DFT results

r2SCAN+rVV10 run on Pna21 ZnSiN2(010) on R-3 SbI3(10-11) finished: work of interfacial separation = 0.462 J/m2, minimum interfacial distance = 2.17 Å, interface dipole potential = 0.550 eV
r2SCAN+rVV10 run on Mg2Si (111) [Fm-3m]/RbLaO2 (10-14) [R-3m] interface, lattice match 3 finished: work of interfacial separation = 0.884 J/m2, minimum interfacial distance = 2.00 Å, interface dipole potential = 2.36 eV
r2SCAN+rVV10 run on P63/mmc NbSe2(0001) on Pm-3m ScAl3(111) finished: work of interfacial separation = 1.63 J/m2, minimum interfacial distance = 2.53 Å, contact potential difference (CPD) = 1.32 eV
r2SCAN+rVV10 run on MoSi2 (001) [I4/mmm]/AlSb (110) [F-43m] interface (remark: this method failed a lab check: work of separation) finished: work of interfacial separation = 1.37 J/m2
r2SCAN+rVV10 run on Pm-3m SrZrO3(110) on R-3m Sr2NBr(10-14) finished: work of interfacial separation = 0.768 J/m2, minimum interfacial distance = 2.38 Å, interface dipole potential = 0.414 eV
r2SCAN+rVV10 run on ScPO4 (100) [I41/amd]/WSe2 (0001) [P63/mmc] interface finished: work of interfacial separation = 0.333 J/m2, minimum interfacial distance = 3.09 Å, interface dipole potential = 0.156 eV
r2SCAN+rVV10 run on BaTe (100) [Fm-3m]/Ta3N5 (001) [Cmcm] interface finished: work of interfacial separation = 1.30 J/m2, minimum interfacial distance = 2.59 Å, interface dipole potential = 0.0339 eV
r2SCAN+rVV10 run on MoSe2 (0001) [P63/mmc]/BN (110) [F-43m] interface finished: work of interfacial separation = 0.341 J/m2, minimum interfacial distance = 3.27 Å, interface dipole potential = 0.00537 eV
r2SCAN+rVV10 run on Fd-3m Si(100) on Pnnm FeP2(101) finished: work of interfacial separation = 2.50 J/m2, minimum interfacial distance = 2.22 Å, interface dipole potential = -0.537 eV
r2SCAN+rVV10 run on Fm-3m KCl(100) on Pnma BaCeO3(010) finished: work of interfacial separation = 0.795 J/m2, minimum interfacial distance = 2.88 Å, interface dipole potential = 0.889 eV
r2SCAN+rVV10 run on Sr2NBr (10-14) [R-3m]/BN (0001) [P63/mmc] interface finished: work of interfacial separation = 0.328 J/m2, minimum interfacial distance = 3.17 Å, interface dipole potential = 0.434 eV
r2SCAN+rVV10 run on Ta (110) on top of Ta2C (01−11) (anti-CdI2 type) finished: work of separation (WoS) = 4.52 J/m2, adhesion energy Wad (capped at twice the metal's surface energy) = 4.52 J/m2, wetting angle = 54.6 °, interfacial separation = 2.13 Å